bare CoSi2(111) slab whose topmost trilayer is Si–Co–Si, C atom (bonded to 3 H and C; one of 2 alike) of intact adsorbed AlMe2(OiPr), coverage 0.91 per nm² by r2SCAN+rVV10 (remark: at best metastable, as a reacted form is lower) -> interatomic distance between bonded C and H atoms 1.09 Å, bond length d(C-C) 1.51 Å, height relative to the topmost heavy atom of the surface before adsorption 3.4 Å
monoclinic ZrO2(-111) hydroxylated to 4.5 bridged OH groups/nm², C atom (bonded to H, N and C; one of 2 alike) of intact adsorbed pyridine, coverage 0.75 per nm² by r2SCAN+rVV10 -> interatomic distance between bonded C and H atoms 1.08 Å, interatomic distance between bonded C and N atoms 1.34 Å, bond length d(C-C) 1.39 Å, height relative to the topmost heavy atom of the surface before adsorption 1.6 Å
TiSi2(001) (Strukturbericht C54, clean surface), C atom (in C6H7; bonded to H and 2 C, and to Ti of the surface; one of 4 alike) of reacted Pt(MeCp)Me3 (split into C3H9Pt (on Si and Ti) and C6H7 (on Ti)), coverage 0.64 per nm² by r2SCAN+rVV10 (remark: the thin slab distorts; the surface is metastable, as it has a lower form; other products may be lower) -> interatomic distance between bonded C and H atoms 1.08 Å, bond length d(C-C) 1.41 Å, C–Ti bond length to the surface 2.40 Å, height relative to the topmost heavy atom of the surface before adsorption 2.5 Å
amorphous SiO2 with 4.1 Si-CH3 groups/nm², C atom (in a molecule with no bond to the surface; bonded to 2 H, O and C; one of 3 alike) of intact adsorbed (3-aminopropyl)triethoxysilane, coverage 0.69 per nm² by r2SCAN+rVV10 (remark: one small patch, and a learned potential made the glass) -> interatomic distance between bonded C and H atoms 1.10 Å, interatomic distance between bonded C and O atoms 1.42 Å, bond length d(C-C) 1.51 Å, height relative to the topmost heavy atom of the surface before adsorption 3.1 Å
clean Ru(0001) surface, C atom (bonded to H, 2 C and Mg; one of 2 alike) of intact adsorbed MgCp2, coverage 0.99 per nm² by r2SCAN+rVV10 (remark: partly dissociated, with a bond stretched by over 18%) -> interatomic distance between bonded C and H atoms 1.09 Å, shortest C–C bond length 1.40 Å, largest bonded C–C distance 1.44 Å, interatomic distance between bonded C and Mg atoms 2.27 Å, height relative to the topmost heavy atom of the surface before adsorption 3.4 Å
bare Cu(111), C atom (in C6H18N3Ti; bonded to 3 H and N; one of 6 alike) of the adsorbed product of the step Ti(NMe2)4 → Ti(NMe2)3* + NMe2*, coverage 1.14 per nm² by r2SCAN+rVV10 (remark: the product may have lower forms) -> interatomic distance between bonded C and H atoms 1.10 Å, interatomic distance between bonded C and N atoms 1.45 Å, height relative to the topmost heavy atom of the surface before adsorption 3.2 Å
clean Ir(111) surface, C atom (bonded to 2 H and C, and to Ir of the surface; one of 2 alike) of intact adsorbed C2H4, coverage 0.98 per nm² by r2SCAN+rVV10 -> interatomic distance between bonded C and H atoms 1.09 Å, bond length d(C-C) 1.49 Å, C–Ir bond length to the surface 2.13 Å, height relative to the topmost heavy atom of the surface before adsorption 2.1 Å
adsorbate-free β-Si3N4(0001), C atom (bonded to H, N and C, and to N of the surface; one of 2 alike) of intact adsorbed pyridine, coverage 0.67 per nm² by r2SCAN+rVV10 (remark: the surface is metastable, as it has a lower form) -> interatomic distance between bonded C and H atoms 1.11 Å, interatomic distance between bonded C and N atoms 1.48 Å, bond length d(C-C) 1.51 Å, C–N bond length to the surface 1.48 Å, height relative to the topmost heavy atom of the surface before adsorption 0.2 Å